Calculated properties

Within r²SCAN, a (310)-oriented surface of calcium bismuth oxide (CaBi4O9) (Cmc21) (remark: may be polar) is found to have a surface formation energy of 0.81 J m⁻².
Within Meep, on r2SCAN, thallium manganese oxide (Tl2Mn2O7) (Fd-3m) is found to have a wire-grid polarisation extinction ratio for 365 nm light of 34.6 dB and a pass-axis transmittance of the wire grid at 365 nm of 64 %.
Within Eliashberg theory (on r2SCAN's linear response, with PBEsol's spin-orbit correction), the Pa-Pt compound PaPt3 (P63/mmc) is found to have a r2SCAN electronic specific heat coefficient γ, including any spin-orbit correction of 5.80 mJ/(mol K²), a superconducting transition temperature from anisotropic Eliashberg theory in r2SCAN, including any correction for spin-orbit coupling of 0.0 K, an electron-phonon coupling parameter λ_el-ph of 0.32, a T_c (iso. Eliashberg, r2SCAN, incl. any SOC correction) of 0.0 K, a λ⟨ω²⟩ (r2SCAN, with any SOC correction) of 39 meV² and a logarithmic average phonon frequency ω_log of 9.6 meV.
calcium titanium oxide (Ca6TiO8) (Fm-3m) was studied in r²SCAN, where its net magnetic moment μ equals 0.00 μB/atom.
CoAs2O6 (P-31m) was studied in Boltzmann equation in r2SCAN+U (remark: without scattering by spins), where its lattice thermal conductivity anisotropy κ_max/κ_min at 300 K (r2SCAN+U, BTE) equals 1.92, its r2SCAN+U BTE phonon thermal conductivity κ_ph in the direction of poorest heat conduction at 300 K equals 12.42 W/(m K) and its r2SCAN+U direction-averaged lattice thermal conductivity κ_L at 300 K equals 20.0 W/(m K).
gallium telluride (Ga4Te) (I4/m) was studied in r2SCAN+rVV10, with independent particles, where its k_film(193 nm) equals 2.20 and its real part of the film's complex refractive index at 193 nm equals 0.37.
Within HSE06, copper zinc tin sulfide (Cu2ZnSnS4) (Pmn21) is found to have a calculated minimum direct energy gap of 1.34 eV, a calculated band gap with SOC of 1.34 eV, a ρ of 4.51 g cm⁻³ and an energy above the convex hull of competing phases of 7 meV atom⁻¹. Experiment gives Cu2ZnSnS4 (kesterite, I-4) a density of 4.56 g/cm³.
Cu3TaTe2S2 (Cmm2) was studied in HSE06, where its calculated minimum direct energy gap equals 2.38 eV.
Within r²SCAN, the Fe-Co-Ga compound FeCo5Ga4 (R-3m) is found to have a largest local moment of 3.03 μB, a J_s of 0.00 T, a magnitude of the spin polarization at the Fermi level of 0.00 % and an energy of the lowest non-ferromagnetic order relative to the ferromagnetic state of -5 meV per magnetic atom.
Within LDA, the (11-20) surface of Y3Pd2 (R-3) is found to have a surface formation energy of 1.23 J m⁻².
Within r²SCAN, aluminum sulfide (Al6S7) (P21/m) is found to have a volume per atom of 18.6 Å3/atom.
vysotskite (PdS) (P42/m) was studied in r²SCAN, where its formation energy from the elements equals -0.47 eV/atom. In experiments on it, the formation enthalpy is -75 kJ/mol.
the Ba-Cu compound BaCu (P63/mmc) was studied in r²SCAN, where its electron Drude lifetime τ_D at T = 300 K from r2SCAN, with spin–orbit correction if any equals 21.0 fs, its electrical resistivity due to phonon scattering at 77 K in the Ziman approximation, using r2SCAN with any correction for spin-orbit interaction equals 6.94 μΩ cm, its ħω_p (r2SCAN, incl. any SOC correction) equals 2.68 eV, its relative increase in electron-phonon resistivity with temperature at 300 K in r²SCAN (spin-orbit correction included, if any) equals 0.342 % per K, its ratio of the resistivity along the least conductive direction to that along the most conductive equals 1.06 and its phonon-limited resistivity along the most conductive direction at 300 K equals 31.66 μΩ cm.
Within r2SCAN+U, NaMnSi2O6 (C2/c) (remark: without scattering by spins) is found to have an a-axis lattice thermal conductivity κ_lat at 300 K (r2SCAN+U, phonon BTE) of 6.98 W/(m K), a κ_lat,b (300 K, BTE, r²SCAN+U) of 7.29 W/(m K), a c-axis lattice thermal conductivity at 300 K from the Boltzmann transport equation with r2SCAN+U of 10.19 W/(m K), a r2SCAN+U Boltzmann-transport lattice thermal conductivity κ_l along the highest-κ direction at 300 K of 10.27 W/(m K) and a r2SCAN+U BTE mean phonon thermal conductivity at 300 K neglecting phonon-isotope scattering of 7.99 W/(m K).
Within r²SCAN, zinc tungsten oxide (Zn2WO4) (Imm2) is found to have a formation energy from the elements of -1.78 eV/atom.
Within spin-polarised G0W0 from r2SCAN, distorted infinite-layer CaFeO2 (start: r²SCAN) is found to have an E(lowest empty d) − E_CBM (G0W0, r2SCAN starting point) of 0.00 eV.